We ran r2SCAN on monoclinic V2TaC2 [C2/c] and found that its average V-site bond length (4 nearest neighbors) is 2.053 Å.